BiSeBr in Pnma (at 300 K) was studied in r2SCAN+rVV10, where its a-axis lattice thermal conductivity equals 0.48 W/(m K), its b-direction phonon thermal conductivity kph equals 2.0 W/(m K) and its lattice thermal conductivity along [001] equals 0.62 W/(m K).
Within DFT (r2SCAN), K2Mg2Si2O7 in P-31m (at T = 300 K) is found to have a κL of 7.0 W/(m K), an isotope-pure lattice thermal conductivity (LTC) of 7.1 W/(m K), a lattice thermal conductivity including grain-boundary scattering (100 nm grains) of 5.3 W/(m K), a lattice component of thermal diffusivity of 2.7 mm²/s, an isochoric heat capacity per unit volume of 2.60 MJ/(m³ K) and a heat-capacity-weighted anharmonic phonon linewidth as a percentage of frequency of 1.5.
Within r2SCAN+rVV10, VTe in P4/nmm (at 300 K) is found to have an a-axis lattice thermal conductivity of 13 W/(m K), a b-direction phonon thermal conductivity kph of 13 W/(m K) and a lattice thermal conductivity along [001] of 2.1 W/(m K).
GeAsSe in Pnna (at T = 300 K) was studied in r2SCAN+rVV10, where its a-axis lattice thermal conductivity equals 4.8 W/(m K), its b-direction phonon thermal conductivity kph equals 5.3 W/(m K) and its lattice thermal conductivity along [001] equals 0.79 W/(m K).
Within DFT (r2SCAN), Lu4Zr3O12 in P-1 (at 300 K) is found to have an a-axis lattice thermal conductivity of 4.7 W/(m K), a b-direction phonon thermal conductivity kph of 5.4 W/(m K) and a lattice thermal conductivity along [001] of 4.4 W/(m K).
BaGe(AsO4)2 in C2/m (at T = 600 K) was studied in DFT (r2SCAN), where its κL equals 1.5 W/(m K), its isotope-pure lattice thermal conductivity (LTC) equals 1.5 W/(m K), its lattice thermal conductivity including grain-boundary scattering (100 nm grains) equals 1.4 W/(m K), its lattice component of thermal diffusivity equals 0.55 mm²/s, its isochoric heat capacity per unit volume equals 2.67 MJ/(m³ K) and its heat-capacity-weighted anharmonic phonon linewidth as a percentage of frequency equals 7.2.
Within r2SCAN+U, SrCoGe2O6 in C2/c (at 600 K) is found to have a κL of 2.7 W/(m K), an isotope-pure lattice thermal conductivity (LTC) of 2.7 W/(m K), a lattice thermal conductivity including grain-boundary scattering (100 nm grains) of 2.2 W/(m K), a lattice component of thermal diffusivity of 0.89 mm²/s, an isochoric heat capacity per unit volume of 3.02 MJ/(m³ K) and a heat-capacity-weighted anharmonic phonon linewidth as a percentage of frequency of 4.2.
Ca5SeS4 in C2/m (at T = 300 K) was studied in DFT (r2SCAN), where its a-axis lattice thermal conductivity equals 9.3 W/(m K), its b-direction phonon thermal conductivity kph equals 12 W/(m K) and its lattice thermal conductivity along [001] equals 9.2 W/(m K).
TiCoRuAl in F-43m (at T = 600 K) was studied in DFT (r2SCAN), where its κL equals 19 W/(m K), its isotope-pure lattice thermal conductivity (LTC) equals 21 W/(m K), its lattice thermal conductivity including grain-boundary scattering (100 nm grains) equals 14 W/(m K), its lattice component of thermal diffusivity equals 6.3 mm²/s, its isochoric heat capacity per unit volume equals 3.10 MJ/(m³ K) and its heat-capacity-weighted anharmonic phonon linewidth as a percentage of frequency equals 0.51.
Within DFT (r2SCAN), GdBiO4 in C2/c (at T = 300 K) is found to have an a-axis lattice thermal conductivity of 5.6 W/(m K), a b-direction phonon thermal conductivity kph of 3.6 W/(m K) and a lattice thermal conductivity along [001] of 5.0 W/(m K).
Within r2SCAN+rVV10, Sr2ZnAs2 in Ibam (at T = 600 K) is found to have an a-axis lattice thermal conductivity of 1.1 W/(m K), a b-direction phonon thermal conductivity kph of 1.0 W/(m K) and a lattice thermal conductivity along [001] of 1.3 W/(m K).
Within DFT (r2SCAN), BaBiO2I in Cmcm (at T = 300 K) is found to have an a-axis lattice thermal conductivity of 2.8 W/(m K), a b-direction phonon thermal conductivity kph of 0.92 W/(m K) and a lattice thermal conductivity along [001] of 4.6 W/(m K).
matlockite-type SrClF in P4/nmm (at T = 300 K) was studied in DFT (r2SCAN), where its a-axis lattice thermal conductivity equals 3.9 W/(m K), its b-direction phonon thermal conductivity kph equals 3.9 W/(m K) and its lattice thermal conductivity along [001] equals 2.1 W/(m K).
Within DFT (r2SCAN), CaGa2S4 in Fddd (at T = 600 K) is found to have an a-axis lattice thermal conductivity of 1.6 W/(m K), a b-direction phonon thermal conductivity kph of 1.2 W/(m K) and a lattice thermal conductivity along [001] of 0.84 W/(m K).
Within r2SCAN+rVV10, CsTmZnSe3 in Cmcm (at 600 K) is found to have an a-axis lattice thermal conductivity of 1.3 W/(m K), a b-direction phonon thermal conductivity kph of 0.36 W/(m K) and a lattice thermal conductivity along [001] of 0.78 W/(m K).
Within DFT (r2SCAN), CdP2 in Pna21 (at 600 K) is found to have a κL of 4.2 W/(m K), an isotope-pure lattice thermal conductivity (LTC) of 4.2 W/(m K), a lattice thermal conductivity including grain-boundary scattering (100 nm grains) of 1.8 W/(m K), a lattice component of thermal diffusivity of 2.4 mm²/s, an isochoric heat capacity per unit volume of 1.71 MJ/(m³ K) and a heat-capacity-weighted anharmonic phonon linewidth as a percentage of frequency of 2.5.